DFT results

Compound  Space group  Theory  Remark  Photon energy at which absorption reaches 1 per μm [eV]
rhombohedral Gd6WO12  R-3  an independent-particle absorption spectrum (r2SCAN, shifted to HSE06's gap)  by direct transitions alone, 0.07 eV above the indirect gap  4.47